DFT results

compound, symmetry, functional, incompressibility [GPa]
HfSnS2Se2, Pm, SevenNet-0+D3(BJ) (machine-learned potential), 37
Zn2Al3, Immm, PET-MAD-S 1.6 (machine-learned potential), 67